First-principles data

Q: What does AM05 give for monoclinic Nb3VN5 in Cm, #8 (remark: doubtful: it includes the strain energy of another functional's geometry)?
A: The enthalpy of mixing ΔH_mix from the I4/m end members Nb4N5 and V4N5 is 24.58 meV atom⁻¹.